Calculated properties

surface of H3CO–Si–CH2–Si(O)(O)–OH dimers
functional: PBE
E_strain + E_steric: 0.74 eV per dimer
ionization energy (IE): 4.22 eV

H–Si–NH–Si(O)–Cl dimers
functional: PBE
E_strain + E_steric: 0.73 eV per dimer
ionization energy (IE): 4.83 eV

HO–Si(O)–O–Si–Br surface dimer under +0.5% strain
functional: PBE
E_strain + E_steric: 0.43 eV per dimer

surface dimer HO–Si(NH)–CH2–Si–NH2
functional: PBE
E_strain + E_steric: 1.38 eV per dimer

dimer-reconstructed surface with H3CO–Si(O)(O)–Si–F units
functional: PBE
E_strain + E_steric: 0.82 eV per dimer
ionization energy (IE): 4.76 eV

+0.5% strained surface of H–Si–O–Si(O)–NH2 dimers
functional: PBE
E_strain + E_steric: 0.50 eV per dimer
ionization energy (IE): 4.25 eV

+1.5%-strained surface with H3CO–Si(O)(O)–Si–NH2 dimers
functional: PBE
E_strain + E_steric: 0.65 eV per dimer
ionization energy (IE): 3.77 eV

surface composed of HO–Si–O–Si–CN dimers
functional: PBE
E_strain + E_steric: 0.06 eV per dimer
ionization energy (IE): 6.61 eV

H–Si(O)–S–Si–OH dimer under +1.5% strain
functional: PBE
E_strain + E_steric: 0.80 eV per dimer
ionization energy (IE): 5.64 eV

surface composed of Br–Si–NH–Si–Cl dimers
functional: PBE
E_strain + E_steric: 0.77 eV per dimer
ionization energy (IE): 5.21 eV

H3CO–Si(NH)(O)–O–Si–H surface dimer under −1% strain
functional: PBE
E_strain + E_steric: 1.09 eV per dimer
ionization energy (IE): 3.66 eV

Si(O)–O–Si dimer terminated by HO (left) and CCH (right) under +0.5% strain
functional: PBE
E_strain + E_steric: 0.48 eV per dimer

HO–Si(NH)–O–Si–H surface dimer under +1.5% strain
functional: PBE
E_strain + E_steric: 0.62 eV per dimer

H2N-Si-Si-Cl surface dimer (ε = +1.5%)
functional: PBE
E_strain + E_steric: 0.03 eV per dimer
ionization energy (IE): 4.64 eV

Cl–Si(O)(O)–O–Si–Cl dimers at −0.5% strain
functional: PBE
E_strain + E_steric: 0.87 eV per dimer
ionization energy (IE): 5.56 eV

HO–Si–Si–NH2 surface dimer
functional: PBE
E_strain + E_steric: 0.06 eV per dimer
ionization energy (IE): 3.94 eV

HO–Si(NH)–CH2–Si–OCH3 surface dimer (strain ε = +1.5%)
functional: PBE
E_strain + E_steric: 1.28 eV per dimer
ionization energy (IE): 3.31 eV

surface of F–Si(CH2)–CH2–Si–Cl dimers subjected to a strain of +1.5%
functional: PBE
E_strain + E_steric: 1.62 eV per dimer
ionization energy (IE): 5.35 eV

H2N–Si–Si(O)–NH2 surface dimer under +1.5% strain
functional: PBE
E_strain + E_steric: 0.73 eV per dimer
ionization energy (IE): 3.96 eV

H2P–Si–NH–Si–OH dimers
functional: PBE
E_strain + E_steric: 0.24 eV per dimer

F–Si–O–Si–CH3 dimer configuration under +1% strain
functional: PBE
E_strain + E_steric: 0.02 eV per dimer
ionization energy (IE): 4.91 eV

HO–Si–NH–Si(O)–OCH3 dimers at −1% strain
functional: PBE
E_strain + E_steric: 0.48 eV per dimer
ionization energy (IE): 3.62 eV

dimer H-Si-NH-Si(CH2)(O)-F (strain = −1%)
functional: PBE
E_strain + E_steric: 1.42 eV per dimer
ionization energy (IE): 4.37 eV

dimer structure with H2N–Si–NH–Si(NH)–F bonding
functional: PBE
E_strain + E_steric: 0.72 eV per dimer
ionization energy (IE): 4.71 eV

H3C–Si–CH2–Si–OH surface dimer under −1% strain
functional: PBE
E_strain + E_steric: 0.79 eV per dimer
ionization energy (IE): 3.52 eV

HO–Si(O)–O–Si–CH3 surface dimer
functional: PBE
E_strain + E_steric: 0.53 eV per dimer
ionization energy (IE): 4.87 eV

H3CO–Si(O)(O)–Si(CH2)–F dimers at −1% strain
functional: PBE
E_strain + E_steric: 1.94 eV per dimer
ionization energy (IE): 4.44 eV

Cl–Si–(μ-O)–Si(O)–H dimer configuration with −1.5% applied strain
functional: PBE
E_strain + E_steric: 0.96 eV per dimer

H–Si(NH)–CH2–Si–OCH3 dimers at −1% strain
functional: PBE
E_strain + E_steric: 1.71 eV per dimer
ionization energy (IE): 3.45 eV

H3C–Si–CH2–Si(O)(O)–F dimers at +1.5% strain
functional: PBE
E_strain + E_steric: 0.92 eV per dimer
ionization energy (IE): 4.57 eV

Cl–Si(O)–Si–Cl dimers
functional: PBE
E_strain + E_steric: 1.06 eV per dimer
ionization energy (IE): 5.71 eV

HS–Si–NH–Si(O)–PH2 dimer configuration (strain = −0.5%)
functional: PBE
E_strain + E_steric: 1.17 eV per dimer